Calculated properties

## AcTl2CsCl6 (R3, No. 146)
r2SCAN+rVV10 results
mean electron effective mass: 1.30 electron masses

## Ba2CdH6P4O16 (P21/c, No. 14)
HSE06 results
theoretical least direct gap: 6.59 eV
theoretical band gap with spin-orbit coupling: 6.59 eV

## IrRh3La2Si4 (P-4m2, No. 115)
r2SCAN results
nearest neighbours (Rh–Si): 2.40 Å
nearest neighbours (Ir–Si): 2.41 Å
nearest neighbours (La–Si): 3.21 Å

## Ni2Fe5 (I4/mmm, No. 139)
r2SCAN results
site moments (Ni): 0.83 μB

## Cd2Ca3P4 (C2/m, No. 12)
r2SCAN results
formation energy: -0.92 eV per atom

## CaLiOCl (P63mc, No. 186)
r2SCAN results
nearest neighbours (Li–O): 1.79 Å
nearest neighbours (Ca–O): 2.23 Å
nearest neighbours (Li–Cl): 2.43 Å

## PuLiFr2I6 (Fm-3m, No. 225)
r2SCAN+rVV10 results
theoretical band gap: 1.04 eV

## K3ReO2C4N4 (P-1, No. 2)
r2SCAN results
distance to the next valence band: 1.10 eV

## Ir2Y7Se2 (Imm2, No. 44)
r2SCAN results
unscreened plasma energy of free electrons: 1.45 eV
least unscreened plasma energy over polarisations: 0.90 eV
lowest plasmon: 14.73 eV
sunlight absorbed by an opaque piece: 52 %
daylight through a 10 nm film: 42 %
width of hyperbolic range: 0.00 eV

## Ca2TaVO6 (P-1)
HSE06 results
theoretical band gap: 2.72 eV

## Zn3Pt4Y2 (Cmce, No. 64)
r2SCAN results
mean Bader basin volume (Y): 14.5 Å³
mean Bader basin volume (Pt): 23.0 Å³
mean Bader basin volume (Zn): 12.3 Å³

## C14H10N2O9Zn (C2/c, No. 15)
r2SCAN+rVV10 shifted to the HSE06 gap results
onset of direct absorption at 1 per μm: 4.56 eV
theoretical onset above band gap: 0.18 eV
onset of direct absorption at 10 per μm: 4.90 eV
direct absorption at 589 nm: 0.00 per μm
efficiency of an ideal solar cell 0.5 μm thick by direct absorption: 0.0 %